Computed values

With harmonic transition-state theory on RPBE//rev-vdW-DF2, we obtain for the formation of Mo(NH2)* and HBr* from Mo(NH2)Br* and H* on the (001) facet of β-Mo2N terminated by both molybdenum and nitrogen (remark: the program warned about an electronic state; the saddle is only one stage's, and another may be higher; DFT didn't follow the whole path) a log10 k_fwd (s⁻¹ per site, unit coverages) at 200 °C of -14.6, a log10 k_fwd (s⁻¹ per site, unit coverages) at 300 °C of -9.6 and a log10 k_fwd (s⁻¹ per site, unit coverages) at 400 °C of -6.0. Calculations on the dissociation step *Al(CH2CHCH2)(C2H5) → *Al(C2H5) + *CH2CHCH2 on the (110) facet of IrAl terminated by both Al and Ir with harmonic transition-state theory on rev-vdW-DF2 (remark: this method missed its lab check on barriers) yield a log10 of the forward rate coefficient in s⁻¹ at 200 °C of 10.3, a log10 of the forward rate coefficient in s⁻¹ at 300 °C of 10.8, a log10 of the forward rate coefficient in s⁻¹ at 400 °C of 11.1 and a log10(k_rev/s⁻¹) at 300 °C, per site at unit coverages of 5.8. With harmonic transition-state theory on r2SCAN+rVV10//rev-vdW-DF2, we obtain for the reaction Ru(cyclo[C(CH2CH3)CCHCHCH])(dmpd)* → Ru(dmpd)* + cyclo[C(CH2CH3)CCHCHCH]* on Ru(10-15) (dmpd: 2,4-dimethylpentadienyl) (remark: the same calculation in rev-vdW-DF2 missed its lab check on barriers) a log10 of the forward rate coefficient in s⁻¹ at 200 °C of 1.9, a log10 of the forward rate coefficient in s⁻¹ at 300 °C of 3.9, a log10 of the forward rate coefficient in s⁻¹ at 400 °C of 5.4 and a log10(k_rev/s⁻¹) at 300 °C, per site at unit coverages of -1.9. Calculations on the reaction Al(CH3)3* → Al(CH3)2* + CH3* on Cu(111) with harmonic transition-state theory on RPBE//rev-vdW-DF2 (remark: only an estimate, as no saddle converged; the reactant is unbound in this method, so this means little) yield a log10 of the forward rate coefficient in s⁻¹ at 200 °C of 10.4, a log10 of the forward rate coefficient in s⁻¹ at 300 °C of 10.9 and a log10 of the forward rate coefficient in s⁻¹ at 400 °C of 11.2.